At the r2SCAN meta-GGA level, Heusler ScPd2Al in Fm-3m, No. 225 shows a shear elastic modulus of 45 GPa and a Young's modulus E of 121 GPa. At the r2SCAN meta-GGA level, Ag2CrO4 in Pnma shows a shear elastic modulus of 11 GPa and a Young's modulus E of 31 GPa. According to r2SCAN+U, Mn2O(BO3) in P21/c, No. 14 has a shear elastic modulus of 55 GPa and a Young's modulus E of 145 GPa. According to r2SCAN+D4, AlSiTe3 in P-31m has a shear elastic modulus of 17 GPa and a Young's modulus E of 43 GPa.